Calculated properties

Compound & Case & Theory & Remark & Result \\
\hline
Mo at the Σ7(321)[-111] symmetric tilt GB in fcc Ir & areal solute density 1.21 atoms/nm² & r²SCAN & this method missed its lab check; the solute's site lies off the boundary plane & segregation energy at the most stable site, relative to the most stable site in bulk Ir (negative = bound) -0.01 eV \\
diffusive transport of chlorine along the Ir(111)/TiN(111) coincidence interface (TiN terminated by Ti) & coincidence-site match of 16:13 surface cells, θ = 13.9°, TiN strain 0.8%, 0.8% & r²SCAN & this method missed its lab check; an idealized interface & E$_{seg}$ relative to the most stable bulk Ir site (negative = bound) -2.17 eV \\